Computed values

With r2SCAN+rVV10, we obtain for monoclinic FeNb2S6 (space group C2/m) a distance between the nearest iron and sulfur atoms of 2.24 Å and a distance between the nearest niobium and sulfur atoms of 2.49 Å.

Calculations on rhombohedral Hf3N2 (space group R-3c) with r2SCAN yield an intensity reflection coefficient at 450 nm of 35 %, an intensity reflection coefficient at 550 nm of 42 %, an intensity reflection coefficient at 633 nm of 45 % and an intensity reflection coefficient at 650 nm of 46 %.